Computed values

MnSb2Se4 [#164] was studied in r2SCAN+rVV10, where its formation energy equals -0.43 eV per atom.
PbCoF8 [Cmmm] was studied in r2SCAN+U, where its atomic volume equals 13.3 Å^3/atom.
ordered Hf0.5Zr0.5O2 [#119] was studied in DD-RSH-CAM with spin-orbit coupling, where its calculated E_g^dir − E_g (DD-RSH-CAM) equals 0.23 eV.
Cu5HgS4 [#5] was studied in the learned potential PET-MAD, at its own relaxed structure and not DFT's, where its MLIP equilibrium volume V_0 equals 17.24 Å^3/atom, its MLIP formation energy of the MLIP-relaxed structure equals -0.220 eV per atom and its energy above hull after MLIP-only relaxation equals 28 meV per atom.
Y2Mn3N4 [P-1] was studied in r2SCAN, where its formation energy equals -1.12 eV per atom.
Within r2SCAN+rVV10, KBiTi2O6 [#146] is found to have an atomic volume of 12.2 Å^3/atom.
Na2FeTeO6 [P1] was studied in r2SCAN+U, where its calculated E_g equals 0.46 eV.
Within r2SCAN, SrAu2F8 [#97] is found to have a magnetization M of 0.00 Bohr magnetons per atom.
Within r2SCAN, Y3Mn2CoSi3 [#129] is found to have an atomic volume of 18.7 Å^3/atom.
ThSiO4 (thorium silicate) [#88] was studied in HSE06, where its calculated E_g equals 6.76 eV.
Within HSE06, Ca2TiGeO6 [#14] is found to have a calculated E_g of 4.88 eV.
Li2LuScO4 [#119] was studied in r2SCAN, where its r2SCAN electronic dielectric constant equals 3.81.
Within r2SCAN, Y4Rh7Ge6 [#139] is found to have an atomic volume of 17.8 Å^3/atom.
LaFeO4 [Cmc21] was studied in r2SCAN+U, where its formation energy equals -2.23 eV per atom.
black orthorhombic cesium lead iodide was studied in r2SCAN, where its crystal density equals 5.14 g/cm^3, its energy relative to the most stable decomposition products equals -19 meV per atom and its cohesive energy equals 2.66 eV per atom.
LiBiS2 [#166] was studied in PBE, where its formation energy equals -0.75 eV per atom.